{"compound": "orthorhombic Sn₃PbSi₂", "space_group": "Imm2, orthorhombic", "system": "+3.6% (100) biaxial strain", "method": "r2SCAN", "first-shell Pb bond distance (max.) [Å]": 2.917, "out-of-plane strain ε⊥ for the (100) orientation [%]": -2.288}
{"compound": "orthorhombic Pb₃SnS₄", "space_group": "Amm2, orthorhombic", "system": "+0.8% (001) biaxial strain", "method": "r2SCAN+rVV10", "first-shell Pb bond distance (max.) [Å]": 3.009, "out-of-plane strain ε⊥ for the (001) orientation [%]": -0.400}
{"compound": "monoclinic PbCO₂Cl", "space_group": "C2/m, monoclinic", "system": "+1% (010) biaxial strain", "method": "r2SCAN", "first-shell Pb bond distance (max.) [Å]": 2.771, "out-of-plane strain ε⊥ for the (010) orientation [%]": -0.436}
{"compound": "monoclinic ordered PbCdS₁.₅Te₀.₅", "space_group": "Pm, monoclinic", "system": "under uniaxial strain of +4.5% in the [010] direction", "method": "r2SCAN", "first-shell Pb bond distance (max.) [Å]": 3.121, "strain averaged over the two transverse directions [%]": -1.402}
{"compound": "monoclinic PbO₂ (lead dioxide)", "space_group": "C2/m, monoclinic", "system": "under uniaxial strain of +2% in the [010] direction", "method": "r2SCAN", "first-shell Pb bond distance (max.) [Å]": 2.214, "strain averaged over the two transverse directions [%]": -0.924}
{"compound": "monoclinic Pb₃Sn₃SeS₅", "space_group": "Cm, monoclinic", "system": "-1.5% (100) biaxial strain", "method": "HSE06", "first-shell Pb bond distance (max.) [Å]": 2.818, "out-of-plane strain ε⊥ for the (100) orientation [%]": 0.905}
{"compound": "orthorhombic CaPbHf₂O₆", "space_group": "Imm2, orthorhombic", "system": "+2% (100) biaxial strain", "method": "r2SCAN", "first-shell Pb bond distance (max.) [Å]": 2.623, "out-of-plane strain ε⊥ for the (100) orientation [%]": -1.426}
{"compound": "orthorhombic CaPtPb₂O₆", "space_group": "Cmmm, orthorhombic", "system": "under an applied pressure of 2.5 GPa", "method": "r2SCAN", "first-shell Pb bond distance (max.) [Å]": 2.225, "volumetric change [%]": -1.817}
{"compound": "BaPbLu4O8", "space_group": "Amm2", "system": "+3% biaxial strain in the (001) plane", "method": "r2SCAN", "first-shell Pb bond distance (max.) [Å]": 2.388, "out-of-plane strain ε⊥ for the (001) orientation [%]": -2.445}
{"compound": "monoclinic MgZnPbSnS₄", "space_group": "P2/m, monoclinic", "system": "under uniaxial strain of -1.2% in the [010] direction", "method": "r2SCAN", "first-shell Pb bond distance (max.) [Å]": 2.947, "strain averaged over the two transverse directions [%]": 0.408}
{"compound": "Pb3CdSSe3", "space_group": "Imm2", "system": "-1% biaxial strain in the (001) plane", "method": "r2SCAN+rVV10", "first-shell Pb bond distance (max.) [Å]": 3.013, "out-of-plane strain ε⊥ for the (001) orientation [%]": 0.560}